clean tungsten (110) surface, reaction HfCp(NMe2)3 → Hf(C5H5)(NMe2)2* + NMe2* (HfCp(NMe2)3 = (cyclopentadienyl)tris(dimethylamido)hafnium) at a full inhibitor layer of HCOOH (bound by HCOOH → CHO2* + ½ H2; 7.4 per nm²), less one molecule per cell,, in-plane cell area 1.48 nm², pressure of the gas 10 Pa / transition-state theory on r2SCAN+rVV10 (remark: not checked against measurements; from a constrained structure, not a true saddle; the inhibitors move aside, over an unknown barrier; with estimated vibrations) / log10 of the prefactor of the reaction from the adsorbed state in s⁻¹ (250 °C) 8.2 / log10 of the rate constant of the reaction from the adsorbed state in s⁻¹ (250 °C) -26.6
SiI3CH2CHCH2 adsorbed on Co/Si-terminated CoSi(100) / rev-vdW-DF2 / zero-point energy change on adsorption 0.01 eV / net Bader charge on the adsorbate -0.13 e / work function change on adsorption (one adsorbate per 1.17 nm²) -0.69 eV / highest harmonic wavenumber of the adsorbate 3068 cm-1
S substituting for Si at the coincidence interface of B20 CoSi(001) with Ru(0001), one solute atom per 0.96 nm², matched at 5:15 surface cells, rotated by 11.6°, Ru strained by 2.5% and -1.4% / RPBE (remark: the same calculation in r2SCAN missed its lab check; an idealized interface, with no sites tried inside the Ru; the interface was relaxed in a higher electronic state; the host has moments that may be an artifact; the conductor would break within itself first) / Rice-Wang change in the work of separation per solute atom (negative if embrittling) (solute on the Ru fracture surface) -1.43 eV
a-SiO2 (4.1 OH/nm²), Sn atom (in C4H12N2Sn; bonded to 2 N, and to 2 O of the surface) of the adsorbed product of the step O-H* + O-Sn(NMe2)3* → (O)2Sn(NMe2)2* + HNMe2 (earlier: Sn(NMe2)4 binds at O-H and loses NMe2 as HNMe2), θ = 0.69 nm⁻² / PBEsol ΔSCF on r2SCAN+rVV10 geometries (remark: not checked against measurements; one small patch, and a learned potential made the glass; the surface is metastable, as it has a lower form; the product may have lower forms) / core-level Sn 3d5/2 binding-energy shift (relative to Sn bonded to 4 N in gaseous Sn(NMe2)4) 1.68 eV